Computed values

1. CoAgAu₅ (R3m): GGA-PBEsol ΔHf 0.09 eV per atom
2. dinickel germanide (Pnma): MS1 (remark: doubtful: it includes the strain energy of another functional's geometry) ΔHf -0.33 eV per atom [expt.: formation enthalpy -26.3 kcal/mol (298 K)]
3. In₂AsAl₂P₅ (I4̄m2): LDA (remark: doubtful: it includes the strain energy of another functional's geometry) ΔHf -0.20 eV per atom
4. Sc4SiGe3 (P-1), P-1 order with 50% unlike pairs: r²SCAN ΔHf -0.89 eV per atom
5. Mg3Zn2STe4 (R3m): GGA-PBEsol ΔHf -0.67 eV per atom
6. Ca₈BiPTe₄Br₂ (C222): r²SCAN ΔHf -1.78 eV per atom
7. MgAg₂SiTeSe₃ (Cm): OFR2 ΔHf -0.45 eV per atom
8. YPd₂Mg₃ (P6/mmm): r²SCAN ΔHf -0.55 eV per atom